Simulation summary

Within DFT (r2SCAN), YTiPd6 in P4/mmm is found to have a (ρλ)_max (worst transport axis) of 24.5 ×10⁻¹⁶ Ω m².
Within DFT (r2SCAN), La3 Pt8 Sn1 in R3m is found to have a C_abs/V of a small sphere in water (400–700 nm) of 12 μm²/μm³ and a C_abs/V of a small sphere in water (700–1350 nm) of 5.3 μm²/μm³.
Within DFT (r2SCAN), Cs1 F8 Np2 in C2/m is found to have a dNN(Np–F) of 2.33 Å and a dNN(Cs–F) of 3.00 Å.
Ga1 Y1 Zn1 in Imm2 was studied in DFT (r2SCAN), where its N(EF) equals 0.57 per eV per atom.
C32H30Cl2N6Pd in C2 was studied in r2SCAN+rVV10, where its average Bader volume of N equals 11.3 Å^3, its average Bader volume of H equals 6.5 Å^3, its average Bader volume of Pd equals 20.6 Å^3, its average Bader volume of C equals 11.0 Å^3 and its average Bader volume of Cl equals 30.2 Å^3.
Au5 Pt1 in C2/m was studied in DFT (r2SCAN), where its CIE 1976 lightness equals 81, its CIELAB a* (+ red, − green) equals 2, its CIELAB b* equals 5 and its CIELAB chroma equals 5.
Au4 La3 Zn2 in C2/m was studied in DFT (r2SCAN), where its C_abs/V of a small sphere in water (400–700 nm) equals 31 μm²/μm³ and its C_abs/V of a small sphere in water (700–1350 nm) equals 4.1 μm²/μm³.
Ba2 Bi1 O6 Ru1 in P63/mmc was studied in DFT (r2SCAN), where its average Bader charge of Ba equals 1.63 e, its average Bader charge of Bi equals 1.98 e, its average Bader charge of Ru equals 2.01 e and its average Bader charge of O equals -1.21 e.
Within DFT (r2SCAN), Y2IrAgGa4 in Amm2 is found to have a (ρλ)_max (worst transport axis) of 26.2 ×10⁻¹⁶ Ω m².
Within DFT (r2SCAN), Co2 Ir1 Sc3 Sn3 in P-62m is found to have a modulus of the Co atomic spin moment with SO coupling of 1.39 Bohr magnetons.
Au6 Bi2 Sr1 in Immm was studied in DFT (r2SCAN), where its nearest-neighbour spacing d(Au–Au) equals 2.69 Å, its dNN(Au–Bi) equals 2.87 Å and its dNN(Sr–Au) equals 3.12 Å.
Within DFT (r2SCAN), Co1 Mn1 Ti2 in P4/mmm is found to have an average interband dielectric loss factor ε″ over the 800–2500 nm band of 23.